DFT results

(11-20)-oriented ferroelectric lithium niobate surface (R3c), 7.8-Å-thick slab by HSE06@PBE -> electron affinity (EA) 3.4 eV; vs expt.: LiNbO3 (R3c): electron affinity 1.5 eV
(11-20)-oriented Ga5PAs2Sb2 surface (R3m), 4.1-Å-thick slab by DFT (r2SCAN) -> average nearest-neighbor distance 2.431 Å, geometric slab thickness excluding atomic radii 3.014 Å, minimum interatomic distance 2.281 Å
(001)-oriented rock salt lithium hydride surface, 22.1-Å-thick slab by PBEsol+D3(BJ) -> ionization potential 3.9 eV
SnPtS2Se2 (Pm) by PBE+D3(BJ) -> theoretical largest gap near EF 0.326 eV, theoretical energy separation between the highest filled and lowest empty states 0.326 eV
sodium disulfide (P31m) by DFT-PBEsol -> theoretical largest gap near EF 0.781 eV, theoretical energy separation between the highest filled and lowest empty states 0.781 eV
SnSiO4 (Cmmm), Bi substituting for Sn, 1 in 8 by PBE+D3 (remark: doubtful) -> theoretical largest gap near EF 1.110 eV
Ti2Ni2Cu2Al9 (P3m1), substitutional cobalt on the nickel site (next to 8 Al and 3 Ti), Co doping level: 25% by DFT-PBE -> near-Fermi-level density of states (DOS, window half-width ≈ 0.4 eV) 0.462 states/eV per atom
Ca2Pd2Ge (Fdd2), (100) surface, 7.4 Å film by DFT-PBEsol -> vacuum work function 3.5 eV